DFT results

Calculations on RbK2CaI5 (No. 71) with r2SCAN+rVV10 yield a NN Ca–I separation of 2.93 Å, a NN K–I separation of 3.44 Å and a NN Rb–I separation of 4.23 Å. Calculations on La4As3F (No. 65) with r2SCAN+rVV10 yield an enthalpy of formation of -2.0 eV/atom. With r²SCAN, we obtain for Y3Zn9Ge2 (Immm) a CIELAB lightness L* of 81, a CIE a* of -2, a CIE b* of 0.00 and a metric chroma C*ab of 2. With r²SCAN, we obtain for La3Rh4Sn13 (Pm-3n) a Vzz(La) of 8.84 ×10²¹ V/m², an EFG asymmetry parameter η at the La site of 0.00, a La quadrupolar coupling magnitude of 44.0 MHz, a highest nuclear quadrupole resonance frequency of lanthanum of 9.43 MHz, a Vzz(Rh) of 3.06 ×10²¹ V/m² and an EFG asymmetry parameter η at the Rh site of 0.00.